Task: estimate the DFT (PBEsol) result for dichromium phosphide [Pnma, No. 62].
Answer: formation enthalpy -0.44 eV atom⁻¹